Computed values

Crystal & Space group & System & Functional & Remark & Isotropic hyperfine parameter a(⁶⁹Ga) [MHz] & Ga-69 dipolar hyperfine constant A$_{dip}$ (A∥ = A$_{iso}$ + 2A_dip) [MHz] \\
\hline
wurtzite GaN & P63mc & Mn on Ga's site next to a vacancy of Ga, charge +1, spin 2, about C1 symmetry, nucleus: Ga with 4 N at 1.93 to 1.95 Å, 5.17 Å from the atom with the most spin & DD-PBE0 on HSE06 geometries & a state with opposed spins is lower; the ground state is unsure; the isotropic part lacks core polarization & -23.5 & -0.32 \\